First-principles data

With HSE06 hybrid DFT, we obtain for trigonal HfNb2C3(10-10) [P-3m1] (5.5 Å film) a density of electronic states g(E) within roughly 0.2 eV on either side of the Fermi level of 0.378 states/eV per atom. Calculations on a (100) film of CaPdBi (about 11 Å thick (on the ordered crystal's own axes), with Zn for the outermost Bi) with HSE06 hybrid DFT yield a calculated bandgap energy of 0.00 eV. With GGA-PBEsol, we obtain for neutral antisite Co on the Fe sublattice in tetragonal FeCoHfSi2 [I-4m2] (25-atom cell, from the pure elements) a defect formation energy of -0.30 eV. With RS-DDH, we obtain for Ca2Al2O5 [Fmmm] a calculated max. energy gap near EF of 6.448 eV and a calculated energy separation between the highest filled and lowest empty states of 6.448 eV. Calculations on tetragonal AuAg4(110) [I4/m] (4.5 Å film) with r2SCAN meta-GGA yield an E_vac − EF of 4.12 eV. Calculations on trigonal CsMoTeO6(11-20) [P312] (5.4 Å film) with r2SCAN meta-GGA yield a mean NN distance of 1.964 Å, a geometric slab thickness excluding atomic radii of 4.555 Å and a smallest interatomic separation of 1.697 Å. Calculations on tetragonal ScMnGe(001) [I4/mmm] (6.7 Å film) with mBEEF (remark: doubtful: it includes the strain energy of another functional's geometry) yield a surface energy γ of 0.91 J/m². With HSE06 hybrid DFT, we obtain for hexagonal ScNi7 [P-6m2] a density of electronic states g(E) within roughly 0.4 eV on either side of the Fermi level of 0.326 states/eV per atom, a near-EF spin polarization of -37.40 % and a maximum site-projected spin moment of 0.984 μ_B. Calculations on W on the Cr site in tetragonal CrN (chromium mononitride) [I4/m] (1 in 12) with r2SCAN meta-GGA yield a substitution energy E_sub of 0.57 eV. Calculations on tetragonal CaRuAsF(100) [P4/nmm] (12.1 Å film) with GAM yield a density of electronic states g(E) within roughly 0.2 eV on either side of the Fermi level of 0.319 states/eV per atom. Calculations on a neutral Co-on-Al antisite in ScCoPdAl [F-43m] (32-atom cell) with PBEsol+DMFT yield a max. long-lived d moment (PM state) of 1.820 μ_B and a largest equal-time local magnetic moment of any d shell of 1.952 μ_B. With HSE06 hybrid DFT, we obtain for monoclinic Ti4Mo(010) [P2_1/m] (8.7 Å film) (remark: doubtful: it includes the strain energy of another functional's geometry) a surface energy γ of 2.07 J/m². With r2SCAN meta-GGA, we obtain for Y2Pd5Cu5 [Pmmm] a cell parameter a of 4.319 Å, a length of lattice vector b of 4.997 Å and a lattice constant c of 8.921 Å. With BEEF-vdW, we obtain for cubic GdCu4Ga [F-43m] a net magnetization of 1.17 μ_B/atom. With HSE06 hybrid DFT, we obtain for tetragonal MnFeSn4(100) [I422] (9.7 Å film) a calculated bandgap energy of 0.00 eV. With r²SCAN+SOC, we obtain for rhombohedral Y8C3N [R-3m] a density of electronic states g(E) within roughly 0.4 eV on either side of the Fermi level of 0.691 states/eV per atom. With PET-OMat-S (machine-learned potential), we obtain for orthorhombic chromium monoboride(100) (5.8 Å film) a surface energy γ of 3.91 J/m². Calculations on Ni on the Zn site in hexagonal zinc telluride [P6_3mc] (1 in 18) with MACE-MPA-0 (machine-learned potential) yield a substitution energy E_sub of 1.37 eV. Calculations on tetragonal BaSr2Zn [P4/mmm] with r2SCAN meta-GGA yield a density of electronic states g(E) within roughly 0.2 eV on either side of the Fermi level of 1.100 states/eV per atom and an average Fermi velocity of 3.247 10⁵ m/s. With vdW-DF-C09, we obtain for Co on the Zn site in spinel zinc gallium oxide (1 in 4) a calculated energy separation between the highest filled and lowest empty states of 0.494 eV. With r²SCAN+rVV10, we obtain for Y3Rh2NiIn3 [P31m] a density of electronic states g(E) within roughly 0.4 eV on either side of the Fermi level of 0.611 states/eV per atom. With r2SCAN meta-GGA, we obtain for monoclinic Ti2TaMo6(010) [C2/m] (6.6 Å film) a mean NN distance of 2.680 Å, a geometric slab thickness excluding atomic radii of 4.353 Å and a smallest interatomic separation of 2.667 Å. With N12-SX, we obtain for monoclinic SrYAgSe3 [C2/m] a calculated max. energy gap near EF of 1.529 eV and a calculated energy separation between the highest filled and lowest empty states of 1.529 eV. With HSE06 hybrid DFT, we obtain for neutral antisite As on the Se sublattice in a sheet of Te2As2Se (60-atom cell, from the pure elements) (remark: doubtful: it includes the strain energy of another functional's geometry) a defect formation energy of 1.26 eV. Calculations on a neutral Sc monovacancy in hexagonal Sc3Pd2Zn3 [P-62m] (24-atom cell, from the pure elements) with BEEF-vdW (remark: doubtful: it includes the strain energy of another functional's geometry) yield a defect formation energy of 1.91 eV. Calculations on monoclinic Hg8Zn4Se6Te3S3 [Cm] with GGA-PBEsol yield an energy of mixing ΔE_mix (reference states: Hg4Zn2Se3Te3 and Hg4Zn2Se3S3, both in space group P3m1) of 3.162 meV per atom. Calculations on Te on the As site in tetragonal AgIn3As2Se2 [P-4m2] (1 in 8) with r2SCAN meta-GGA yield a cell parameter a of 4.338 Å, a lattice constant c of 12.34 Å, an average distance from the dopant site to its 4 nearest neighbors of 2.895 Å and a volumetric strain based on volume per atom of 2.529 %. With GGA-PBEsol, we obtain for tetragonal HfAgGe2(100) [P4/nmm] (5.8 Å film) a density of electronic states g(E) within roughly 0.2 eV on either side of the Fermi level of 0.550 states/eV per atom. Calculations on Ag on the Au site (12-fold site) in orthorhombic Sr2Pd5Au5 [Pmmm] (1 in 10) with r2SCAN meta-GGA yield a cell parameter a of 4.476 Å, a length of lattice vector b of 5.540 Å, a lattice constant c of 9.645 Å, an average distance from the dopant site to its 12 nearest neighbors of 2.987 Å and a volumetric strain based on volume per atom of -0.021 %. Calculations on a neutral Sc monovacancy (site 1 of 2) in triclinic Sc2Te3 (scandium sesquitelluride) [P-1] (30-atom cell, Te-rich) with DFT-LDA (remark: doubtful: it includes the strain energy of another functional's geometry) yield a defect formation energy of 1.29 eV. Calculations on tetragonal ordered Cs1.5Na0.5S [P-4m2] with HSE06 hybrid DFT yield a calculated bandgap energy of 2.55 eV. With r²SCAN+rVV10, we obtain for F substituting for O (site 3 of 4) in Li2B4O7 [I41cd] (1 in 28) a net magnetic moment of the simulation cell (spin only) of 1 μ_B and a maximum site-projected spin moment of 0.146 μ_B.